DFT results

formula	space group	functional	remark	result
Ba3Sn on top of a-SiO2	-	r2SCAN with HSE06 band edges	a learned potential made the glass; doubtful	φ_Bp 6.56 eV
InCuY	P-62m	DFT-r2SCAN	-	total magnetic moment per atom 0.00 Bohr magnetons per atom
cubic InP(111)A/rhombohedral Bi2Se3(0001), lattice match 2	-	r2SCAN+rVV10	-	work of separation per unit area 0.420 J/m²; shortest nearest-neighbor distance across the interface 2.96 angstrom; dipole-induced potential shift at the interface -0.152 eV
Ti8Ga4N	P4/mbm	DFT-r2SCAN	the magnetic order is undecided	total magnetic moment per atom 0.06 Bohr magnetons per atom
In0.5625Al0.25Ga0.1875As/GaSb interface, coherently strained to (001)-oriented In0.6Ga0.4As	-	HSE06 + spin-orbit coupling	-	conduction band offset ΔE_c (positive if lower in In0.5625Al0.25Ga0.1875As) 0.671 eV; valence band offset ΔE_v (positive if lower in GaSb) -0.952 eV; calculated bandgap of In0.5625Al0.25Ga0.1875As 0.954 eV; calculated bandgap of GaSb 0.672 eV
Fm-3m Al(100) on Fm-3m MgO(100), fit 2	-	r2SCAN+rVV10 with HSE06 band edges	this method failed a lab check: a barrier's change between two metals on one substrate	φ_Bn 2.89 eV; φ_Bp 3.80 eV
cubic BaF2(111)/rhombohedral Bi2GeTe4(0001)	-	r2SCAN+rVV10 with HSE06 band edges	-	valence band offset ΔE_v (positive if lower in Bi2GeTe4) -3.89 eV; conduction band offset ΔE_c (positive if lower in Bi2GeTe4) 4.61 eV
Mo3N2	R-3m	rev-vdW-DF2	-	mean atomic volume 11.2 A^3/atom
fcc Pt(111)/cubic C(110), lattice match 3	-	r2SCAN+rVV10	-	shortest nearest-neighbor distance across the interface 2.06 angstrom
Zn0.4375Cd0.5625Te/Zn0.0625Mg0.9375Te interface, coherently strained to (001)-oriented Zn0.1875Cd0.8125Te	-	HSE06 + spin-orbit coupling	-	conduction band offset ΔE_c (positive if lower in Zn0.4375Cd0.5625Te) 0.768 eV; valence band offset ΔE_v (positive if lower in Zn0.0625Mg0.9375Te) 0.711 eV; calculated bandgap of Zn0.4375Cd0.5625Te 1.40 eV; calculated bandgap of Zn0.0625Mg0.9375Te 2.88 eV
a-Y2O3 gate dielectric on GaN	-	r2SCAN with hybrid band edges	a learned potential made the glass	valence-band offset ΔE_v (hole barrier) 0.878 eV
GaTlO3	C2/m	r2SCAN+rVV10	-	calculated smallest valence-to-conduction band separation at the same k-point 0.88 eV